According to GGA-PBE, a neutral vacant O site (site 3 of 4) in LiFeTiO4 (space group #5) (28-atom supercell, referenced to the pure elements) has an E_f of 2.70 eV.
At the GGA-PBE level, Sc3CdC (space group #221) shows a calculated band gap Eg of 0.00 eV.
At the HSE03 level, a substitutional Te impurity at the Se site (site 1 of 3) in ordered CdS0.25Se0.75 (space group #8) (1 out of 12) shows a calculated maximum gap around the Fermi energy of 1.367 eV and a calculated energy gap between occupied and unoccupied states of 1.367 eV.
At the GGA-PBE level, NbMn (space group #166) shows a unit-cell parameter a of 2.987 angstrom, a c of 11.58 angstrom, a D_calc of 8.231 g/cm3, a nearest-neighbor distance averaged over all atoms of 2.588 angstrom and a minimum atomic pair distance r_min of 2.588 angstrom.
At the GGA-PBEsol level, ThReB4 (space group Cmmm) shows a N(E) within ~0.4 eV of EF of 0.282 states/eV per atom.
According to r²SCAN, the (100) surface of IrSbTe (space group Pca21) (12.8 Å film) has an ionisation energy of 4.93 eV.
At the GGA-PBEsol level, Pd4Ni2Si3 (space group #38) shows a N(E) within ~0.2 eV of EF of 0.228 states/eV per atom, a shear modulus (VRH average) of 64.70 GPa and an E_Hill of 175.8 GPa.
According to PBE+D3(BJ), a neutral N vacancy in a sheet of InB2N3 (24-atom cell) has an ionisation energy of 4.01 eV.
According to LDA, Mg3Cu2Ag3 (space group #21) has a volume of 15.3 Å³ per atom.
According to PET-OMat-S (machine-learned potential), a (10-10)-oriented surface of LaNiZn (space group #189) (6.3 Å slab) has a surface energy per unit area of 1.02 J/m².
At the r²SCAN level, a (0001)-oriented surface of omega-phase Ti (6.5 Å slab) shows a N(E) within ~0.2 eV of EF of 1.114 states/eV per atom.
According to LDA, a (110)-oriented surface of ordered Ta0.25Nb0.75 (space group #225) (11.6 Å slab) has a work function φ of 4.83 eV.
At the revPBE level, Cr3Si-type Mo3Al shows a N(E) within ~0.4 eV of EF of 0.446 states/eV per atom.
According to HSEsol, an atomically thin sheet of WSTe (space group #186) (thickness of 2 layers) (remark: doubtful) has an ionisation energy of 3.51 eV.
According to GGA-PBE, ordered GaSb0.25As0.75 (space group #215) (remark: doubtful) has a volume of 25.5 Å³ per atom.
At the LDA level, a neutral B interstitial defect in ordered Ta0.5Nb0.5C (space group #187) (48 atoms per supercell) shows a N(E) within ~0.4 eV of EF of 0.356 states/eV per atom.